With HISS, we obtain for BaSrCrO$_{4}$(010) (P2$_{1}$/m) (14.4 Å slab) a CBM depth below vacuum of 1.84 eV.
Calculations on LiAlSi$_{2}$O$_{6}$(001) (C2/c) (7.4 Å slab) with r2SCAN+D3(BJ) yield a CBM depth below vacuum of 2.65 eV.
Calculations on a sheet of HfS2 with DFT (LDA) yield a CBM depth below vacuum of 5.37 eV.
Calculations on InSbTe$_{4}$(010) (C2/m) (6.5 Å slab) with mBEEF yield a CBM depth below vacuum of 4.95 eV.
Calculations on Tl$_{2}$HgSiSe$_{4}$(100) (I$\bar{4}$2m) (11.9 Å slab) with DFT (LDA) yield a CBM depth below vacuum of 4.64 eV.
Calculations on YInV$_{2}$O$_{8}$(100) (I$\bar{4}$m2) (3.5 Å slab) with DFT (r2SCAN) yield a CBM depth below vacuum of 4.83 eV.
With DFT-PBEsol, we obtain for RaAg$_{2}$SiSe$_{4}$(001) (I222) (8.4 Å slab) a CBM depth below vacuum of 3.60 eV.
With r2SCAN+D3(BJ), we obtain for Hf$_{2}$TiO$_{6}$(001) (P4$_{2}$/mnm) (9.4 Å slab) a CBM depth below vacuum of 2.13 eV.